Q: What does DFT (r2SCAN) give for Li2Ba2Pb7P12O40 (space group P-1)?
A: The me* (DOS) is 2.4 mₑ, the CB effective density of states at room temperature is 9.3e+19 per cm³, the splitting between the lowest and second-lowest conduction bands is 0.20 eV, the effective mass of a hole (m*h) is 14 mₑ, the m*_DOS,h is 8.9 mₑ and the effective valence band density of states (300 K) is 6.7e+20 per cm³.

Task: estimate the DFT (r2SCAN) result for RuPd3As2 (space group Ibam).
Answer: DOS at EF 0.13 per eV per atom

Task: estimate the DFT (r2SCAN) result for BaPdInGe2 (barium palladium indium germanide) (space group I4mm).
Answer: closest Pd–Ge contact distance 2.55 Å, closest Pd–In contact distance 2.75 Å and closest Ba–Ge contact distance 3.50 Å

Q: What does hybrid DFT (HSE06) give for TiSeS (space group P6_3mc)?
A: The computed band-gap energy is 0.26 eV.